DFT results

Q: What does transition-state theory on r²SCAN+rVV10 give for Y_1 on Mo(110) (remark: this method missed its lab check on barriers)?
A: The rate per path of hopping in the easiest direction (25 °C) is 9.8e+08 s⁻¹, the rate per path of hopping in the easiest direction (100 °C) is 4.2e+09 s⁻¹, the rate per path of hopping in the easiest direction (250 °C) is 2.3e+10 s⁻¹ and the rate per path of hopping in the easiest direction (400 °C) is 5.7e+10 s⁻¹.